SevenNet-0+D3(BJ) (machine-learned potential) predicts that ScY₃La₂S₉ in P3m1 has an E_f of -2.1 eV/atom.
PBEsol predicts that RuTe₅ in Cmmm has an E_f of 0.0 eV/atom.
HSE06 predicts that TaSi₅CGe₅ in P3m1 (remark: doubtful: it includes the strain energy of another functional's geometry) has an E_f of 0.4 eV/atom.
OFR2 gives YRh2Zn3 in P6/mmm (remark: doubtful: it includes the strain energy of another functional's geometry) an E_f of -0.5 eV/atom.
vdW-DF2 predicts that Bi₄Ag₂Mg₂Sr₃ in P3̄m1 has an E_f of -0.6 eV/atom.
LDA predicts that Ce2Pt4ZnPb3 in P-4m2 (remark: doubtful: it includes the strain energy of another functional's geometry) has an E_f of -0.4 eV/atom.
r2SCAN predicts that TaTl₂Cl₂Br₄ in C2/m has an E_f of -1.2 eV/atom.
HSE06 predicts that BiLu in Pm3̄m (remark: doubtful: it includes the strain energy of another functional's geometry) has an E_f of -0.6 eV/atom.
r2SCAN gives Pt₃Nb in Pm3̄m an E_f of -0.6 eV/atom.
SevenNet-0 (machine-learned potential) gives Ru₂MoAl₃ in P4/mmm an E_f of -0.5 eV/atom.
SCAN gives Al₄B₃Sb₇ in Imm2 (remark: doubtful: it includes the strain energy of another functional's geometry) an E_f of 0.2 eV/atom.
PET-OMAD-S+D3(BJ) (machine-learned potential) gives ordered Ta₀.₂₅Nb₀.₇₅P₂ in P1 an E_f of -0.8 eV/atom.
PBEsol predicts that Al₉CoRuMo in R3 has an E_f of -0.3 eV/atom.
HSE06 predicts that PbRaLi₂Se₄ in I4̄2m has an E_f of -1.2 eV/atom.
SG4 gives Au8AgSn2 in C2/m (remark: doubtful: it includes the strain energy of another functional's geometry) an E_f of -0.1 eV/atom.
LAK predicts that PtRhScCd in F4̄3m has an E_f of -0.8 eV/atom.